Simulation summary

Q: What does DFT-PBEsol give for cubic PtAl2 (platinum dialuminide) in Fm-3m, #225 (fluorite-type structure, in compression along [111], other stresses relaxed) (remark: past the first instability in r2SCAN)?
A: The compressive Cauchy stress at a compressive strain of 8% is 10.9 GPa, the compressive Cauchy stress at a compressive strain of 10% is 13.6 GPa, the compressive Cauchy stress at a compressive strain of 12% is 16.3 GPa, the compressive Cauchy stress at a compressive strain of 14% is 18.9 GPa, the compressive Cauchy stress at a compressive strain of 16% is 20.7 GPa and the compressive Cauchy stress at a compressive strain of 18% is 22.5 GPa.